| Crystal | System | Theory | Remark | Bader charge of the reacting Pt atom at the transition state [e] | Bader charge of the reacting Si atom at the transition state [e] | Bader charge of the reacting Cl atom at the transition state [e] |
|---|---|---|---|---|---|---|
| clean Pt(111) | reaction SiH2Cl* → SiH2* + Cl* (further dissociation; following SiH2Cl2 → SiH2Cl* + Cl*; the grafted Si is bonded to one Pt of the surface), A = 1.07 nm² per surface cell | r2SCAN+rVV10 | its electronic state is in doubt | -0.27 | 2.50 | -0.41 |